compound, case, functional, remark, lattice thermal conductivity at 300 K (free paths limited by boundaries to 20 nm) [W/(m K)], lattice thermal conductivity at 300 K (free paths limited by boundaries to 100 nm) [W/(m K)], lattice thermal conductivity at 300 K (free paths limited by boundaries to 1000 nm) [W/(m K)]
4H-silicon carbide, "substitutional Sb on the C site, 4H polytype, C(h) site, neutral charge state, 1 unpaired electron, defect concentration 1×10²⁰ cm⁻³, directionally averaged", HSE06 (partly with r2SCAN force constants) + T-matrix and Boltzmann transport, "the same calculation in r2SCAN missed its lab check; leaves out scattering by the defect's spin or reorientation; from a small supercell, whose images affect the defect strongly", 24.6, 50.5, 79.6